Computed values

Cmcm TlI(010) on 4H SiC(10-10) was studied in r²SCAN+rVV10, where its work of separation equals 0.771 J/m², its shortest distance across equals 2.40 Å and its interface dipole equals -0.694 eV. Within r²SCAN+rVV10, LiI (100) with a KCl (100) overlayer, lattice match 2 is found to have a work of separation of 0.185 J/m², a shortest distance across of 2.41 Å and an interface dipole of -0.386 eV. PdS (110) with a TiSi2 (001) (Cmcm) overlayer was studied in r²SCAN+rVV10 (remark: this method failed a lab check: work of separation), where its work of separation equals 1.90 J/m². Within r²SCAN+rVV10, MnO2 (100) with a LiTaO3 (11-20) overlayer is found to have a work of separation of 2.99 J/m², a shortest distance across of 1.88 Å and an interface dipole of -1.47 eV. NaI (110) with an InSb (110) overlayer, lattice match 3 was studied in r²SCAN+rVV10, where its work of separation equals 0.502 J/m², its shortest distance across equals 3.09 Å and its interface dipole equals 0.635 eV. Within r²SCAN+rVV10, PdGa (110) with a Pt (110) overlayer is found to have a work of separation of 4.27 J/m², a shortest distance across of 2.49 Å and a contact potential of 1.04 eV. orthorhombic CsPbBr3 (010) with a NdOBr (001) overlayer was studied in r²SCAN+rVV10, where its work of separation equals 0.278 J/m², its shortest distance across equals 3.16 Å and its interface dipole equals -0.170 eV. Within r²SCAN+rVV10, Bi12GeO20 (100) with a LiCl (100) overlayer is found to have a work of separation of 0.544 J/m², a shortest distance across of 1.90 Å and an interface dipole of 0.113 eV.